Simulation summary

DD-r²SCAN gives the strontium-hydrogen pair (Sr(Hf)–H(i)) in monoclinic HfO2 (overall spin moment 1 μB when the defect charge is -2, 0 μB when it is -3) (remark: one charge is never the lowest (negative U); the pair isn't bound at some charges; such values missed their lab check) a Franck–Condon energy E_FC in final charge state -2, from the ground-state geometry of initial charge state -3 of 1.73 eV and a Franck–Condon energy E_FC in final charge state -3, from the ground-state geometry of initial charge state -2 of 2.28 eV.